DFT results

SevenNet-l3i5 (machine-learned potential) predicts that hafnium titanium tin sulfide (Hf2TiSnS8) [No. 10] (remark: doubtful: it includes the strain energy of another functional's geometry) has an enthalpy of formation of -1.18 eV per atom. HSE06 gives Y2PtSi [P21/m] (remark: doubtful: it includes the strain energy of another functional's geometry) an enthalpy of formation of -1.18 eV per atom. rev-vdW-DF2 gives NbAs2 [C2/m] (remark: doubtful: it includes the strain energy of another functional's geometry) an enthalpy of formation of -0.53 eV per atom. r²SCAN+D3(BJ) predicts that a two-dimensional structure of zirconium titanium tin selenide (ZrTi2Sn2Se10) [No. 12] (1-layer) has an enthalpy of formation of -0.90 eV per atom. HSE06 predicts that TiFeCoGa intermetallic [No. 216] (remark: doubtful: it includes the strain energy of another functional's geometry) has an enthalpy of formation of -0.22 eV per atom. PBEsol gives Al2In3GaN2As4 [No. 8] an enthalpy of formation of -0.06 eV per atom. PET-OMat-S (machine-learned potential) gives Mn2RuSn [F-43m] an enthalpy of formation of 0.02 eV per atom. PBEsol gives YNbAsO [No. 129] an enthalpy of formation of -1.96 eV per atom. r2SCAN predicts that YTaN2O [No. 46] (remark: doubtful: it includes the strain energy of another functional's geometry) has an enthalpy of formation of -2.18 eV per atom. HSE06 gives Al5PSb4 [No. 160] an enthalpy of formation of -0.32 eV per atom. HSE06 predicts that Ge5SSe3Te [No. 160] has an enthalpy of formation of -0.14 eV per atom. SevenNet-l3i5 (machine-learned potential) gives Mg2GaPN4 [No. 31] an enthalpy of formation of -0.83 eV per atom. OFR2 gives K2Rb3AuO2Te [No. 25] an enthalpy of formation of -1.09 eV per atom. PET-MAD-S 1.6 (machine-learned potential) gives francium iridium fluoride (Fr3IrF6) [No. 225] an enthalpy of formation of -2.48 eV per atom. r2SCAN predicts that yttrium gallium telluride (Y2GaTe) [No. 166] has an enthalpy of formation of -1.14 eV per atom. r2SCAN predicts that TaPdNiTe3 [P21/m] (remark: doubtful: it includes the strain energy of another functional's geometry) has an enthalpy of formation of -0.42 eV per atom. rVV10 predicts that a sheet of BaSeS [Cmcm] (1 layer) has an enthalpy of formation of -1.39 eV per atom. SCAN+rVV10 gives RhAsP [No. 14] (remark: doubtful: it includes the strain energy of another functional's geometry) an enthalpy of formation of -0.70 eV per atom. LDA predicts that copper nickel selenide (CuNi5Se8) [No. 216] has an enthalpy of formation of -0.32 eV per atom. HSE06 gives ScTa6Nb2 intermetallic [No. 71] an enthalpy of formation of 0.10 eV per atom. AM05 gives YLuAu6 intermetallic [No. 25] (remark: doubtful: it includes the strain energy of another functional's geometry) an enthalpy of formation of -0.69 eV per atom. MS-PBEl predicts that Ca3Cu7MgZn [R-3m] (remark: doubtful: it includes the strain energy of another functional's geometry) has an enthalpy of formation of -0.08 eV per atom. SCAN+rVV10 predicts that copper zinc arsenide (CuZnAs) [No. 186] (remark: doubtful: it includes the strain energy of another functional's geometry) has an enthalpy of formation of -0.06 eV per atom. PBEsol predicts that SrNiCu2 intermetallic [No. 166] has an enthalpy of formation of -0.03 eV per atom. PBEsol predicts that calcium magnesium copper selenide (Ca2Mg2CuSe5) [No. 44] has an enthalpy of formation of -1.22 eV per atom. PBEsol gives Fe2CoNi5 intermetallic [No. 65] an enthalpy of formation of -0.07 eV per atom. PBEsol gives Pd4Cd4Ag intermetallic [No. 44] an enthalpy of formation of -0.28 eV per atom. PBEsol predicts that Sr7CaRu4Ga4 intermetallic [No. 160] has an enthalpy of formation of -0.17 eV per atom. vdW-DF3-opt2 predicts that cadmium mercury telluride (Cd3Hg2Te5) [No. 44] (remark: doubtful: it includes the strain energy of another functional's geometry) has an enthalpy of formation of -0.25 eV per atom. r2SCAN gives GeSbTe3 [C2/m] (remark: doubtful: it includes the strain energy of another functional's geometry) an enthalpy of formation of -0.02 eV per atom. PBEsol gives CaZnIn4 intermetallic [No. 63] an enthalpy of formation of -0.22 eV per atom. r²SCAN+SOC predicts that Hf2Zr4Si3 [Amm2] has an enthalpy of formation of -0.79 eV per atom.